hybrid DFT (HSE06) gives Co8Si3Ge (Pm) (remark: doubtful: the cells may be in different spin or electronic states, so their differences needn't come from the stated change) a D(E) averaged from about 0.4 eV below to about 0.4 eV above E<sub>F</sub> of 0.233 states/eV per atom, a spin polarisation in the vicinity of the Fermi level of 6.46 % and a largest on-site spin moment of 1.600 μ_B.

SG4 gives bismuth replacing tin (Bi<sub>Sn</sub>) (next to 1 Ge, 2 Si and 1 Sn) in triclinic ordered Sn<sub>0.4</sub>Ge<sub>0.2</sub>Si<sub>0.4</sub> (P-1, #2) (substituted fraction x = 1/12) a D(E) averaged from about 0.4 eV below to about 0.4 eV above E<sub>F</sub> of 0.184 states/eV per atom.